Crystal, System, Method, Remark, Ga 2p binding energy relative to the average for gallium in the defect-free film [eV]
InGaZnO4 with an amorphous structure, "Ga atom (neighbours O at 1.80, 1.88 and 1.90 Å; H at 1.58 Å; nearest metal Zn at 3.23 Å; 1.58 Å from the defect) at an O vacancy holding one H (charge -1; as H on metal; the missing O was bonded to 2 Ga and 1 Zn; nearest metals Zn at 1.6 Å, Ga at 1.8 Å, Ga at 1.9 Å, Zn at 3.2 Å and In at 3.3 Å)", r2SCAN ΔSCF, "not checked against measurements; a learned potential made the glass; it may ionize in a larger cell; metals trap two of the electrons, and in HSE06 such forms are almost never as stable as charge +1; without the cell's charged background, about 0.2 eV higher per unit of positive charge", -0.10